DFT results

Within MACE-MPA-0 (machine-learned potential), CsRbIn2O4 (space group I-4) is found to have an elastic constant C$_{44}$ of 18.07 GPa, a maximum phonon frequency at Γ (simulation cell) of 631.0 cm^-1, a Poisson's ratio ν$_{H}$ in the Hill approximation of 0.345, a v$_{L}$ (polycrystal) of 3.402 km/s, a transverse wave speed c$_{T}$ in a polycrystalline solid of 1.653 km/s and a θ$_{D}$^el of 199.7 K.

Within r²SCAN+rVV10, Ag2Sb2O7 (space group C2/m) is found to have a volume per atom of 14.0 Å^3/atom.